r2SCAN on HSE06 geometries run on monoclinic HfO2 in P21/c, No. 14, V_O-Ca_Hf associate, charge +1, spin 1/2, on the O site with 3 Hf at a mean 2.08 Å, about C1 symmetry, nucleus: O with 3 Hf at 2.02 to 2.15 Å, 2.93 Å from the atom with the most spin (remark: this charge is never the stable one) finished: ¹⁷O nuclear quadrupole coupling e²Qq/h = -0.94 MHz, atomic spin population (Voronoi partitioning) = 0.031 electrons
r2SCAN on HSE06 geometries run on monoclinic ZrO2 in P21/c, Nb on Zr's site next to a vacancy of O, charge -2, spin 1/2, on the O site with 4 Zr at a mean 2.21 Å, about C1 symmetry, nucleus: O with 3 Zr at 2.04 to 2.17 Å, 3.55 Å from the atom with the most spin (remark: the sign means little, as η is near 1) finished: ¹⁷O nuclear quadrupole coupling e²Qq/h = 0.60 MHz
r2SCAN on HSE06 geometries run on rutile GeO2 in P42/mnm, Zn on Ge's site, charge 0, spin 1, about Cs symmetry, nucleus: O with 2 Ge at 1.81 to 1.83 Å and 1 Zn at 1.95 Å, 4.04 Å from the atom with the most spin finished: ¹⁷O nuclear quadrupole coupling e²Qq/h = 7.32 MHz, atomic spin population (Voronoi partitioning) = 0.111 electrons
PBEsol on HSE06 geometries run on tetragonal HfSiO4 in I41/amd, No. 141, Y_Hf-B_Si associate, charge -1, spin 1/2, about Cs symmetry, nucleus: O with 1 B at 1.48 Å, 1 Hf at 2.20 Å and 1 Y at 2.44 Å, with the most spin (remark: the sign means little, as η is near 1) finished: ¹⁷O nuclear quadrupole coupling e²Qq/h = 8.06 MHz
r2SCAN on HSE06 geometries run on alpha-Al2O3 in R-3c, Mg on Al's site next to Zr on Al's site, charge +1, spin 1/2, about C1 symmetry, nucleus: O with 3 Al at 1.84 to 2.02 Å and 1 Mg at 2.37 Å, with the most spin finished: ¹⁷O nuclear quadrupole coupling e²Qq/h = -8.48 MHz, atomic spin population (Voronoi partitioning) = 0.523 electrons
HSE06 run on periclase (MgO), V_O-Na_Mg associate, charge 0, spin 1/2, about C4v symmetry, nucleus: O with 6 Mg at 2.09 to 2.13 Å, 2.09 Å from the atom with the most spin, mean of 4 alike (remark: the sign means little, as η is near 1) finished: ¹⁷O nuclear quadrupole coupling e²Qq/h = -0.48 MHz, ηQ = 0.91
r2SCAN on HSE06 geometries run on ordered Hf0.5Zr0.5O2 in Pc, No. 7, Au_Hf, polar orthorhombic phase, Hf and Zr in alternate (001) planes, charge 0, spin 1/2, about C1 symmetry, nucleus: O with 2 Zr at 2.07 to 2.16 Å and 1 Hf at 2.12 Å, 4.45 Å from the atom with the most spin finished: ¹⁷O nuclear quadrupole coupling e²Qq/h = -1.66 MHz, atomic spin population (Voronoi partitioning) = 0.057 electrons